* wurtzite SeZn, native Zn interstitial, at the defect's most favorable μ limit: r²SCAN with HSE06 band edges (remark: further charges may be stable) formation energy with the Fermi level at midgap 2.08 eV
* Se4Te2W3 [P-6m2, no. 187], Te vacancy, at the defect's most favorable μ limit: r²SCAN+rVV10 with HSE06 band edges formation energy with the Fermi level at midgap 1.58 eV
* CuInSe3Zr [Cmcm, no. 63], Se vacancy, 8f (0, 0.37, 0.05), growth conditions giving the lowest defect formation energy: r²SCAN with HSE06 band edges (remark: further charges may be stable) formation energy with the Fermi level at midgap 1.59 eV
* Ba3CdO9Ta2 [P-3m1, no. 164], N replacing O, Wyckoff site 3e at 0.5, 0, 0, growth conditions giving the lowest defect formation energy: r²SCAN with HSE06 band edges (remark: further charges may be stable) formation energy with the Fermi level at midgap 2.36 eV
* Li3S4TiTl [P-43m, no. 215], Mg replacing Li, at the defect's most favorable μ limit: r²SCAN+rVV10 with HSE06 band edges formation energy with the Fermi level at midgap 0.40 eV
* hexagonal CdSe, F replacing Se, at the defect's most favorable μ limit: r²SCAN+rVV10 with HSE06 band edges formation energy with the Fermi level at midgap 0.67 eV
* W2SeS3 [Pm], S vacancy, site 1b at 0.33 0.5 0.24, in the growth that favours it most: r²SCAN+rVV10 with HSE06 band edges formation energy with the Fermi level at midgap 1.85 eV
* ordered Ba0.5Sr0.5O [R-3m, no. 166], N replacing O, at the defect's most favorable μ limit: r²SCAN with HSE06 band edges formation energy with the Fermi level at midgap 1.29 eV